{"formula": "addition reaction Ta((CH3)3CN)(N(CH3)2)3(g) + Si2H6(g) → Ta(SiH3NC(CH3)3)(N(CH3)2)3(SiH3)(g)", "xc": "ωB97X-D3(BJ)", "d(Si–Si) of the cleaved bond in the product [angstrom]": 5.57, "product Mayer bond order (MBO) for the broken Si–Si bond": 0.00, "d(Ta–Si) of the new bond in the product [angstrom]": 2.63, "BO_Mayer(Ta–Si) of the new bond in the product": 1.00, "d(Si–N) of the new bond in the product [angstrom]": 1.72, "BO_Mayer(Si–N) of the new bond in the product": 1.05}